Calculated properties

CdZn5S6 (space group R3), neutral S interstitial, 24-atom cell, from the pure elements / HSE06 (remark: doubtful: it includes the strain energy of another functional's geometry) / ΔE_f 1.95 eV
Pd12 W1 (space group Im-3), (001) face, 7.3 Å film / r2SCAN / work function φ 4.91 eV